Calculated properties

Task: estimate the r2SCAN result for Ga14ZnTiAs16 (R3m, #160).
Answer: modulus of rigidity (G) 41 GPa and Young's modulus E 104 GPa

Q: What does r2SCAN give for Ba3Nb2VO9 (P63mc)?
A: The modulus of rigidity (G) is 75 GPa and the Young's modulus E is 190 GPa.